With r2SCAN on r2SCAN+rVV10 geometries, we obtain for a surface Co atom (bonded to 9 Co, and to S of the adsorbate; level with the adsorbate-free surface's top heavy atom) beside reacted MeSO3H (split into CH3O2S (on Co) and OH (on Co)) on bare Co(0001) surface (surface concentration Γ = 1.19 nm⁻²) (remark: other products may be lower) a Co Bader charge (ground state) of -0.02 e, a Bader charge on Co in the core-hole state, including the charge of the hole of -0.10 e, a ground-state spin moment on the cobalt atom of 1.50 Bohr magnetons and a local spin magnetic moment on Co in the core-hole state of 0.40 Bohr magnetons.

Calculations on migration of the cobalt interstitial in Ta in No. 229 with r2SCAN yield a Bader charge on Co at the saddle point of -1.33 e, a Co magnetic moment at the saddle point of 0.0 Bohr magnetons, a relaxation volume at the saddle point of 16.3 Å^3 and a minimum Co-Ta distance at the transition state of 2.19 Å.

With r2SCAN on r2SCAN+rVV10 geometries, we obtain for a surface Co atom (bonded to 7 Si, and to N of the adsorbate; 0.5 Å below the adsorbate-free surface's top heavy atom) beside intact adsorbed NH2 on clean CoSi2(111) surface with Si–Co–Si trilayer termination (surface concentration Γ = 0.91 nm⁻²) a Co Bader charge (ground state) of -0.68 e and a Bader charge on Co in the core-hole state, including the charge of the hole of -0.47 e.

With r2SCAN+rVV10, we obtain for Co adatom on a free-standing 1H-WS2 monolayer with two neighbouring V_S2 column vacancies, top and bottom S missing in each (relaxed adsorption geometry) a Bader partial charge of cobalt of 0.27 e, a local magnetic moment on the Co atom from Hirshfeld partitioning of 2.06 Bohr magnetons, a total spin moment M_tot of 3 Bohr magnetons and a shortest Co–W interatomic distance of 2.50 Å.

With r2SCAN on r2SCAN+rVV10 geometries, we obtain for a Co atom (bonded to H and 2 C, and to 2 Si and Ti of the surface) of intact adsorbed CoCp2 on bare C54-TiSi2(001) (coverage 0.64 per nm²) (remark: the thin slab distorts; the surface is metastable, as it has a lower form; partly dissociated, with a bond stretched by over 18%) a Co Bader charge (ground state) of -0.39 e, a Bader charge on Co in the core-hole state, including the charge of the hole of -0.27 e and a number of electrons gained by the adsorbate on core-hole formation from Bader analysis, which overestimates the charge transfer of 0.85.

Calculations on a Co_i center in MoP in No. 187 with r2SCAN yield a partial charge on cobalt from Bader analysis of -0.47 e, an atomic magnetic moment of cobalt of 0.0 Bohr magnetons, a relaxation volume ΔV_rel of 11.7 Å^3, a d_min(Co-P) of 2.02 Å and a d_min(Co-Mo) of 2.54 Å.

Calculations on (111) cleavage through a layer of substitutional Co on Al sites in Al in No. 225 (Γ_Co = 3.63 nm⁻² (1 per 4 primitive 2D cells), cell charge q = 0, cleavage between atomic planes spaced by 2.30 Å, pre-cleavage state with Co in the host) with r2SCAN yield a partial charge on cobalt from Bader analysis of -1.22 e, a d_min(Co-Al) of 2.675 Å, an atomic magnetic moment of cobalt of 0.56 Bohr magnetons and a sheet-normal dilatation of -0.26 Å.